Simulation summary

cinnabar-type mercury selenide [P3221, no. 154]
functional: r²SCAN
electronic contribution to the dielectric constant from r2SCAN: 9.93
experimental value: HgSe (cubic, F-43m): electronic permittivity = 11

Mg2Pd [P6222], (11-21) surface
functional: r²SCAN
surface energy per unit area: 0.93 J m-2

Cd4ZnSe5 [R3m, no. 160]
functional: r2SCAN+rVV10
mass density: 5.56 g/cc
energy relative to competing phases: 17 meV per atom
cohesive energy of the solid: 2.77 eV atom⁻¹

Ag2InGaTe2Se2(001) surface [Pc, no. 7]
functional: r²SCAN
surface energy per unit area: 0.28 J m-2

NbNi4P16 [C2/c]
functional: r2SCAN+rVV10
calculated bandgap energy: 0.00 eV

Sr6Mg23In [Fm-3m]
functional: r2SCAN, quasi-harmonic to first order
mean linear thermal expansion coefficient at room temperature from r2SCAN: 17.8 10⁻⁶/K
r²SCAN mean coefficient of linear thermal expansion (CLTE) between 300 and 1000 K: 18.5 10⁻⁶/K
r2SCAN-calculated mean Grüneisen constant at room temperature: 1.11
r2SCAN thermal pressure coefficient at room temperature: 1.57 MPa/K

Ge31Si [I-43m, no. 217], wavelength: 940, thickness: 600, diameter: 5, bias: 1.2, gap: HSE06, bands: hse06
functional: HSE06, with r2SCAN's spin-orbit correction
calculated bandgap of the photodiode absorber: 0.68 eV

Na3(CN2)(N3) [Pm-3m, no. 221]
functional: r²SCAN
net magnetic moment μ: 0.00 μ_B/atom

Ca3SnTe4 [P4/mmm, no. 123]
functional: r2SCAN+rVV10
mass density: 4.85 g/cc
energy relative to competing phases: 12 meV per atom
cohesive energy of the solid: 4.02 eV atom⁻¹

KMoF7(11-20) surface [R3, no. 146]
functional: r2SCAN+rVV10
surface energy per unit area: 0.21 J m-2

CsAu2In3 [R-3m]
functional: GGA-PBEsol
square-wire resistivity ρ (w = 8 nm, T = 300 K, SOC included): 35.6 μΩ-cm

germanium telluride [P63mc, no. 186]
functional: HSE06
calculated bandgap energy: 0.44 eV
experimental value: GeTe (R3m): optical gap = 0.8 eV (crystalline, approximate absorption edge, probably Burstein-shifted above the true gap)

TiCrRe2 [Fm-3m, no. 225]
functional: r²SCAN
modulus of rigidity (G): 135 GPa
modulus of elasticity in tension: 349 GPa

Zn2AlPN4 [Aem2, no. 39]
functional: r²SCAN
ΔE_f: -0.83 eV atom⁻¹

kesterite copper zinc silicon selenide, temperature: 300
functional: r²SCAN
κ_L along the highest-κ direction at room temperature (r2SCAN, BTE): 5.15 W/(m·K)
isotopically pure average lattice thermal conductivity at room temperature (r2SCAN, BTE): 5.07 W/(m·K)
fractional four-phonon contribution to the inverse lifetime of heat-carrying phonons at room temperature from Boltzmann transport theory at the r2SCAN level: 14.6 %
phonon mean free path at 50% cumulative lattice thermal conductivity at room temperature (BTE, r2SCAN): 143.8 nm
a-axis lattice thermal conductivity at room temperature (r2SCAN, phonon BTE): 4.97 W/(m·K)
component of the lattice thermal conductivity tensor along b at room temperature (DFT-r2SCAN, BTE): 4.97 W/(m·K)

Cs2NiInO4 [Cmc21, no. 36]
functional: r2SCAN+U
mass density: 5.04 g/cc
energy relative to competing phases: 68 meV per atom

Mg2TiO3 [R-3m, no. 166]
functional: HSE06
calculated bandgap energy: 1.15 eV

MoSi2-type Hf2Cu [I4/mmm]
functional: r2SCAN+rVV10
modulus of rigidity (G): 62 GPa
modulus of elasticity in tension: 161 GPa

Rb2UWSb2O12 [Pmc21, no. 26]
functional: r²SCAN
bulk elastic modulus: 85 GPa

W2CuAl4Si [P-4m2, no. 115]
functional: r²SCAN
mass density: 8.33 g/cc
energy relative to competing phases: 86 meV per atom
cohesive energy of the solid: 5.00 eV atom⁻¹
D(E_F): 0.44 per eV per atom

Ba3GeO [Pm-3m, no. 221], temperature: 300, bands: hse06
functional: Boltzmann transport with scattering in proportion to the density of states (r2SCAN's bands fitted to HSE06's, with spin-orbit coupling)
thermopower of the undoped material at room temperature with DOS-proportional scattering: 54 μV/K

LiNi4H5 [I4/m, no. 87]
functional: r²SCAN
mass density: 6.52 g/cc
energy relative to competing phases: 40 meV per atom
cohesive energy of the solid: 3.30 eV atom⁻¹
D(E_F): 0.34 per eV per atom

InSb3O6 [Ia-3, no. 206]
functional: r2SCAN+rVV10 with the gap of HSE06, with independent particles
k_film(193 nm): 0.92
n (film, λ = 193 nm): 2.22

Rh3PbSn2(10-10) surface [P-62m, no. 189]
functional: r²SCAN
E_vac − E_F: 4.03 eV